Relaxed structures from a DFT study of an ordered monolayer of the phosphonic acid C12H11O3P (R-PO(OH)2 → RPO3H* + H*, R = biphenyl-4-yl, H* on a surface anion) on bare monoclinic HfO2(-111)

They can include metastable forms, forms that only their symmetry keeps from distorting, and reference structures, such as a clean host or a free molecule. Many lattices were held, and may come from another functional. Learned potentials proposed many of the starting structures, and made any amorphous part.

A slab (24 C, 22 H, 12 Hf, 30 O and 2 P atoms), relaxed in rev-vdW-DF2 with the first 12 atoms held:
90
Lattice="6.2653 3.6776 0 -5.6051 3.6776 0 0 0 42" pbc="T T F"
O -3.946 3.174 1
O 4.985 4.093 1.448
O -1.22 4.177 1.553
Hf -2.428 2.306 1.904
O 2.559 4.306 1.949
O 1.771 1.988 2.136
Hf 3.791 2.556 2.16
Hf 0.645 3.773 2.445
Hf -5.026 3.994 2.425
O 0.221 5.776 2.943
O -0.571 2.208 3.154
O -3.358 3.061 3.492
O 3.724 2.876 4.129
O 1.027 3.842 4.506
O 0.234 0.263 4.733
Hf -0.124 5.709 5.065
Hf -0.286 2.246 5.278
O -1.383 4.097 5.266
O -2.232 1.677 5.512
Hf -3.337 3.483 5.486
Hf 2.788 3.774 5.749
O 1.775 1.814 6.037
O 1.638 5.594 6.281
O 4.506 2.949 6.616
O -0.31 2.534 7.338
O -3.023 3.569 7.683
O 2.422 3.633 7.855
Hf 1.398 1.678 8.139
O -5.387 3.74 8.508
O -0.084 5.046 8.488
Hf 1.944 5.591 8.463
Hf 4.499 3.257 8.676
Hf -1.266 3.468 8.937
O -2.302 1.557 9.19
O -2.493 5.378 9.437
O 0.477 2.607 9.733
H -2.462 5.267 10.418
O 1.614 5.366 10.539
H 0.64 2.659 10.71
O 5.032 3.012 10.747
H 3.861 5.097 11.023
O -1.542 3.802 11.084
P 0.785 6.35 11.378
O -4.56 3.95 11.478
H 0.613 1.111 11.919
O -2.253 1.582 12
P -1.31 2.831 12.259
O 0.159 2.427 12.375
C 0.537 5.839 13.081
H 2.171 4.429 13.233
H 4.46 3.509 13.257
H -3.327 4.861 13.456
C 1.406 4.984 13.777
C -0.447 6.541 13.793
C -1.849 3.335 13.896
C -2.848 4.259 14.23
H -0.463 1.866 14.671
C -1.257 2.574 14.916
C 1.31 4.869 15.164
C -0.519 6.437 15.177
C -3.232 4.425 15.564
H 4.311 3.312 15.715
H 2.012 4.219 15.697
H 1.599 1.482 15.808
C 0.37 5.62 15.893
C -1.669 2.722 16.23
C -2.651 3.656 16.588
H -1.178 2.149 17.017
C 0.282 5.588 17.368
H 5.561 4.034 17.523
H 0.612 3.464 17.574
H 2.519 2.3 17.947
C -2.958 3.822 18.024
C 0.415 4.4 18.101
C 0.011 6.773 18.076
H 3.415 5.38 18.457
C -3.145 5.093 18.586
C -2.959 2.705 18.88
C 0.223 4.39 19.483
C -0.145 6.773 19.458
C 2.301 1.565 19.964
H 0.258 3.443 20.024
H 5.275 4.037 19.983
C -0.056 5.574 20.167
C -3.131 2.855 20.252
H 2.215 2.568 20.388
C -3.3 4.128 20.803
H 3.117 5.649 20.896
H -0.208 5.559 21.249
H -3.421 4.251 21.882
